First-principles data

Q: What does PBE0-D3(BJ)/SMD//B3LYP-D4 give for the aqueous oxidation of the Si-Si bond of Si(OH)-Si at a corner of a ten-atom cage cut from silicon and capped with H, as on a (111) face (a cluster model of silicon) by H2SO5 (3 further explicit waters, etchant at 1 mol/L, its parts already together, multistep oxidation) (remark: this method missed its lab check)?
A: The Δ‡G at 25 °C (greatest increase from the reactants or any preceding local minimum) is 83.1 kJ mol⁻¹ and the log10 of the reaction rate per bond in 1/s from the Eyring equation at 25 °C with the preassociated etchant complex at 1 M is -1.8.

Task: estimate the PBE0-D3(BJ)/SMD//B3LYP-D4 result for the aqueous-phase attack of the OH⁻ ion that cleaves the Si–N bond of Si(NH2)3-NH2 (a cluster representing silicon nitride) (no further explicit waters, etchant at 1 mol/L, associative path) (remark: this method missed its lab check; with so few waters the barrier may be far off; ωB97M-V's Si-N barriers are far below those from measured etch rates).
Answer: Δ‡G at 25 °C (greatest increase from the reactants or any preceding local minimum) 79.4 kJ mol⁻¹ and per-bond log10 TST rate (rate in s⁻¹) for 1 M etchant at T = 25 °C -1.1

Task: estimate the PBEsol on HSE06 geometries result for the (Hf_Si–P_Si) defect complex in beta-trisilicon tetranitride (charge 0, spin 1/2, about C1 symmetry, nucleus: Si with 4 N at 1.72 to 1.78 Å, 2.88 Å from the atom with the most spin) (remark: this charge is never the stable one; the isotropic part lacks core polarization).
Answer: isotropic ²⁹Si hyperfine parameter A_iso -17.1 MHz and ²⁹Si dipolar hyperfine coupling T (A∥ = a_iso + 2T) -10.4 MHz

Task: estimate the RPBE-D3(0) on r2SCAN+rVV10 geometries result for one Br atom on free-standing pristine monolayer 1H-WSe2 (where it lands).
Answer: net magnetic moment 1 Bohr magnetons

Task: estimate the RPBE result for Si diffusion along the coincidence interface of Cu(111) with bcc Ta(110) (matched at 14:10 surface cells, rotated by 10.2°, Ta strained by 3.1% and -2.7%) (remark: the same calculation in r2SCAN missed its lab check; an idealized interface).
Answer: solute segregation energy from the preferred site in bulk copper (negative for binding) -0.34 eV

Q: What does DD-r2SCAN give for the point defect Fe_Ge in Ge (germanium) (in its lowest form at each charge)?
A: The lowest principal value of the defect elastic dipole, q = -2, Fermi energy at the valence-band maximum (expansion positive) is 0.7 eV, the middle eigenvalue of the elastic dipole tensor, charge state -2, EF at the valence band maximum (positive for lattice expansion) is 0.7 eV and the largest principal value of the elastic dipole tensor in charge state -2 with the Fermi level at the VBM (positive for lattice expansion) is 2.4 eV.

Task: estimate the r2SCAN+rVV10 result for the etch step *Ru + *Br → RuBr(g) (the Ru is an adatom, and takes Br from the terrace) on RuAl(110) with 1.0 Br per nm² on its terrace (1.00 nm² cell) (remark: not checked against measurements; its electronic state is in doubt; r2SCAN+rVV10's magnetism here may be an artefact).
Answer: E_rxn to the adsorbed product state -0.04 eV

Q: What does r2SCAN meta-GGA give for an In atom (bonded to 6 O and 1 H; to 6 O without the defect; 1.86 Å from the defect) at interstitial H (charge -1; as H on metal; nearest metals Zn at 1.7 Å, In at 1.9 Å, Zn at 2.2 Å, In at 2.5 Å and Zn at 2.9 Å) in indium zinc oxide (amorphous, 1 In per 3 Zn) (remark: not checked against measurements; a learned potential made the glass; usually not the lowest form at this charge; without the cell's charged background, about 0.2 eV higher per unit of positive charge; with the core hole its sign may differ)?
A: The initial-state In 1s binding energy relative to the average for indium in the defect-free film is 0.04 eV and the initial-state chemical shift of the In 1s XPS binding energy from the same atom's defect-free value is -0.05 eV.